According to r2SCAN, SrGd6Pd3 (space group P6_3mc) has a max. atomic moment of 7.37 μB, a magnetisation μ_0M of 1.96 T, a spin polarization ratio at the Fermi energy (absolute value) of 39 % and an energy change from FM to the most stable non-FM ordering of 22 meV per magnetic atom.
According to r2SCAN+U, huntite-type yttrium iron borate (space group R32) has a max. atomic moment of 4.04 μB, a magnetisation μ_0M of 0.00 T and an energy change from FM to the most stable non-FM ordering of -24 meV per magnetic atom.
At the r2SCAN+U level, Mn2ReTcO6 (space group R3) shows a max. atomic moment of 4.12 μB, a magnetisation μ_0M of 0.00 T and an energy change from FM to the most stable non-FM ordering of -22 meV per magnetic atom.
According to r2SCAN, Mn3Fe3Ge2P (space group P-62m) has a max. atomic moment of 3.26 μB, a magnetisation μ_0M of 1.51 T, a spin polarization ratio at the Fermi energy (absolute value) of 62 % and an energy change from FM to the most stable non-FM ordering of 82 meV per magnetic atom.
According to r2SCAN, Mn5Co3As2 (space group P4_2/mmc) has a max. atomic moment of 3.72 μB, a magnetisation μ_0M of 1.22 T and a spin polarization ratio at the Fermi energy (absolute value) of 38 %.
At the r2SCAN level, BaReO3 (space group P6_3/mmc) shows a max. atomic moment of 0.97 μB, a magnetisation μ_0M of 0.00 T and an energy change from FM to the most stable non-FM ordering of -274 meV per magnetic atom.
According to PBE, cubic Laves phase EuIr2 has a max. atomic moment of 6.58 μB, a magnetisation μ_0M of 1.30 T, a spin polarization ratio at the Fermi energy (absolute value) of 73 % and an energy change from FM to the most stable non-FM ordering of 47 meV per magnetic atom.
At the r2SCAN+rVV10 level, NaGdCl4 (space group P-1) (remark: the magnetic order is undecided) shows a max. atomic moment of 6.94 μB, a magnetisation μ_0M of 0.00 T and an energy change from FM to the most stable non-FM ordering of 0.0 meV per magnetic atom.
According to r2SCAN+U+rVV10, MnCr2V3O6(OH)6 (space group P1) (remark: the magnetic order is undecided) has a max. atomic moment of 4.04 μB, a magnetisation μ_0M of 0.12 T and an energy change from FM to the most stable non-FM ordering of -2 meV per magnetic atom.
According to HSE06, rutile vanadium dioxide has a max. atomic moment of 0.82 μB, a magnetisation μ_0M of 0.40 T and an energy change from FM to the most stable non-FM ordering of 4 meV per magnetic atom.
At the r2SCAN level, Cr3VO7(OH) (space group Pm) shows a max. atomic moment of 2.20 μB, a magnetisation μ_0M of 0.79 T, a spin polarization ratio at the Fermi energy (absolute value) of 100 % and an energy change from FM to the most stable non-FM ordering of 34 meV per magnetic atom.
According to r2SCAN, Gd2Pt (space group Pnma) has a max. atomic moment of 7.19 μB, a magnetisation μ_0M of 2.30 T, a spin polarization ratio at the Fermi energy (absolute value) of 15 % and an energy change from FM to the most stable non-FM ordering of 5 meV per magnetic atom.
According to r2SCAN+rVV10, OsOCl3 (space group P4_2/mnm) has a max. atomic moment of 0.82 μB, a magnetisation μ_0M of 0.00 T and an energy change from FM to the most stable non-FM ordering of -74 meV per magnetic atom.
At the r2SCAN level, TiFeSi (space group P-62m) shows a max. atomic moment of 2.00 μB, a magnetisation μ_0M of 0.00 T and a spin polarization ratio at the Fermi energy (absolute value) of 0.0 %.
According to r2SCAN, Na2WTcO6 (space group P-1) has a max. atomic moment of 1.25 μB, a magnetisation μ_0M of 0.00 T and an energy change from FM to the most stable non-FM ordering of -168 meV per magnetic atom.
At the r2SCAN+rVV10 level, ZnMnSe2 (space group I-42d) shows a max. atomic moment of 4.23 μB, a magnetisation μ_0M of 0.00 T and an energy change from FM to the most stable non-FM ordering of -88 meV per magnetic atom.